compound, system, theory, remark, result
"Al/Al(111), single adatom at a B-type step with alternating Al and W edge atoms", -, transition-state theory on r2SCAN+rVV10, "this method missed its lab check on barriers; the added element's arrangement is assumed; only a scale, as the barrier is under 3 kT", rate per path of descending the step by a hop (250 °C) 3.3e+11 s⁻¹; rate per path of descending the step by a hop (400 °C) 5.2e+11 s⁻¹
amorphous Al2O3 on amorphous InGaZnO4, In atom (bonded to 1 N at 2.12 Å and 5 O at 2.17 to 2.45 Å; bonded to the added N; 1.0 Å into the amorphous InGaZnO4 from the interface) at an O vacancy with added N (charge -1; 0.1 Å into the amorphous InGaZnO4 from the interface) in a stack, HSE06 hybrid DFT, one small model of the interface; includes a wider rearrangement of the stack, intrinsic-atomic-orbital (IAO) charge of In (ground state) 1.17 e
amorphous oxide of Ga and Zn in the atomic ratio 2:1, "Ga atom (bonded to 5 O; 2.40 Å from the defect) at interstitial H (charge +1; as a hydroxyl; nearest metals Ga at 2.4 Å, Zn at 2.5 Å, Ga at 2.6 Å, Ga at 3.0 Å and Ga at 3.1 Å)", HSE06 on r2SCAN geometries, such values missed their lab check; a learned potential made the glass, quadrupole coupling C_Q of ⁷¹Ga -19.4 MHz
amorphous 1:4:1 indium-gallium-zinc oxide, "O atom (bonded to 2 In and 1 Ga; 3.67 Å from the defect) at interstitial H (charge -1; as a hydroxyl; nearest metals Ga at 2.5 Å, Ga at 2.7 Å, In at 2.7 Å, In at 2.7 Å and Zn at 2.8 Å)", HSE06 on r2SCAN geometries, "such values missed their lab check; a learned potential made the glass; metals trap two of the electrons, and in HSE06 such forms are almost never as stable as charge +1; includes a lasting rearrangement of the glass", quadrupole coupling C_Q of ¹⁷O 4.31 MHz
gas-phase formation of Rh(CH₂CHCH₂)₂(SiCl₃) and SiCl₃CH₂CHCH₂ from Rh(CH₂CHCH₂)₃ and Si₂Cl₆ by silylation, -, transition-state theory with Eckart tunneling on r2SCAN-D4//ωB97X-D3(BJ), "not checked against measurements; part of the path wasn't followed, so the barrier may be higher", "log10 of the rate constant in cm³ molecule⁻¹ s⁻¹ (100 °C, high-pressure limit) -35.7; log10 of the rate constant in cm³ molecule⁻¹ s⁻¹ (200 °C, high-pressure limit) -31.6; log10 of the rate constant in cm³ molecule⁻¹ s⁻¹ (300 °C, high-pressure limit) -29.0; log10 of the rate constant in cm³ molecule⁻¹ s⁻¹ (400 °C, high-pressure limit) -27.1"
gas-phase reaction Ti(CH₃O)Br₃ + CH₃OH → Ti(CH₃O)₂Br₂ + HBr, -, PBE0-D3(BJ)//ωB97X-D3(BJ), the same calculation in ωB97M-V missed its lab check on transition metals' reaction enthalpies, reaction enthalpy at 298 K 2.9 kJ/mol
interstitial O near the interface of SiO2 on the polar faces of GaN, "0.2 Å into the GaN from interface 1, the Ga face, (0001), of GaN against SiO2, bonded to 2 Ga + 1 N at charge +2, bonded to 3 Ga at charge -2", HSE06 hybrid DFT, one site in one model; this method missed its lab check, isotropic N-14 hyperfine coupling of the atom with the most spin (charge state +1) 36.5 MHz
germanium, "Li–In complex (Liᵢ–In_Ge), trigonal C_3v center with net charge 0, cell parameters taken from experiment", HSE06 hybrid DFT, -, "mean distance from Li to 3 Ge neighbours (for the defect's Li, 64-site cell, one k-point) 2.555 Å"